Calculated properties

[r2SCAN meta-GGA] a-InGaZnO (In:Ga:Zn = 3:1:2), In atom (bonded to 5 O at 2.01 to 2.26 Å), defect-free, melt-quenched sample 4 (remark: such values missed their lab check, which had only other elements; a learned potential made the glass): quadrupole coupling C_Q of ¹¹⁵In = -388 MHz, field-gradient asymmetry η = 0.71
[HSE06 on r2SCAN geometries] a-InGaZnO (In:Ga:Zn = 2:1:2), In atom (bonded to 4 O at 2.00 to 2.11 Å) (the lower in coupling of 2 such), defect-free, melt-quenched sample 1 (remark: such values missed their lab check, which had only other elements; a learned potential made the glass): quadrupole coupling C_Q of ¹¹⁵In = -268 MHz
[r2SCAN meta-GGA] amorphous In-Ga-Zn oxide (In:Ga:Zn = 4:2:3), In atom (bonded to 6 O; 3.84 Å from the defect) at interstitial H (charge -1; as H on metal; nearest metals Zn at 1.6 Å, In at 2.1 Å, In at 2.9 Å, In at 3.0 Å and In at 3.1 Å) (remark: such values missed their lab check, which had only other elements; a learned potential made the glass; usually not the lowest form at this charge): quadrupole coupling C_Q of ¹¹⁵In = -177 MHz, field-gradient asymmetry η = 0.47
[HSE06 on r2SCAN geometries] a-InGaZnO (In:Ga:Zn = 3:1:1), In atom (bonded to 5 O; 3.64 Å from the defect) at interstitial H (charge -1; as a hydroxyl; nearest metals In at 2.7 Å, In at 2.7 Å, In at 3.0 Å, In at 3.3 Å and In at 3.5 Å) (remark: such values missed their lab check, which had only other elements; a learned potential made the glass; it may ionize in a larger cell; metals trap two of the electrons, and in HSE06 such forms are almost never as stable as charge +1): quadrupole coupling C_Q of ¹¹⁵In = 281 MHz
[HSE06 on r2SCAN geometries] amorphous In-Ga oxide (In:Ga = 1:1), In atom (bonded to 6 O at 2.06 to 2.43 Å), defect-free, quenched sample 2 (remark: such values missed their lab check, which had only other elements; a learned potential made the glass): quadrupole coupling C_Q of ¹¹⁵In = -221 MHz
[r2SCAN meta-GGA] a-InGaZnO (In:Ga:Zn = 2:1:1), In atom (bonded to 5 O and 1 H; to 5 O without the defect; 2.14 Å from the defect) at interstitial H (charge -1; as H on metal; nearest metals Ga at 1.6 Å, In at 2.1 Å, Ga at 2.9 Å, Ga at 3.3 Å and Ga at 3.7 Å) (remark: such values missed their lab check, which had only other elements; a learned potential made the glass; usually not the lowest form at this charge; includes a lasting rearrangement of the glass): quadrupole coupling C_Q of ¹¹⁵In = -187 MHz, field-gradient asymmetry η = 0.77
[LAK on r2SCAN geometries] a-InZnO (In:Zn = 1:2), In atom (bonded to 5 O; 2.58 Å from the defect) at interstitial H (charge +1; as a hydroxyl; nearest metals Zn at 2.3 Å, In at 2.6 Å, In at 2.8 Å, In at 2.9 Å and Zn at 3.2 Å) (remark: such values missed their lab check, which had only other elements; a learned potential made the glass): quadrupole coupling C_Q of ¹¹⁵In = 200 MHz
[r2SCAN with semicore states] In₂O₃ with an amorphous structure, In atom (bonded to 6 O at 2.09 to 2.35 Å) (the higher in coupling of 2 such), defect-free, melt-quenched sample 1 (remark: such values missed their lab check, which had only other elements; a learned potential made the glass): quadrupole coupling C_Q of ¹¹⁵In = 255 MHz
[r2SCAN meta-GGA] amorphous InGaZnO4, In atom (bonded to 5 O; 3.43 Å from the defect) at interstitial H (charge +1; as a hydroxyl; nearest metals Zn at 2.5 Å, Ga at 2.5 Å, In at 2.6 Å, In at 3.4 Å and In at 3.4 Å) (remark: such values missed their lab check, which had only other elements; a learned potential made the glass): quadrupole coupling C_Q of ¹¹⁵In = 124 MHz, field-gradient asymmetry η = 0.54
[LAK on r2SCAN geometries] a-InGaZnO (In:Ga:Zn = 5:1:3), In atom (bonded to 5 O at 2.04 to 2.40 Å), defect-free, melt-quenched sample 4 (remark: such values missed their lab check, which had only other elements; a learned potential made the glass): quadrupole coupling C_Q of ¹¹⁵In = -291 MHz
[HSE06 on r2SCAN geometries] a-InGaZnO (In:Ga:Zn = 1:2:1), In atom (bonded to 5 O; 3.77 Å from the defect) at an O vacancy holding one H (charge -1; as H on metal; the missing O was bonded to 1 In, 2 Ga and 1 Zn; nearest metals Ga at 1.8 Å, In at 2.0 Å, In at 2.2 Å, Zn at 2.5 Å and In at 3.2 Å) (remark: such values missed their lab check, which had only other elements; a learned potential made the glass; the structure isn't a minimum in HSE06; metals trap two of the electrons, and in HSE06 such forms are almost never as stable as charge +1): quadrupole coupling C_Q of ¹¹⁵In = -268 MHz
[r2SCAN meta-GGA] a-InZnO (In:Zn = 1:1), In atom (bonded to 6 O at 2.12 to 2.62 Å), defect-free, melt-quenched sample 3 (remark: such values missed their lab check, which had only other elements; a learned potential made the glass): quadrupole coupling C_Q of ¹¹⁵In = -222 MHz, field-gradient asymmetry η = 0.70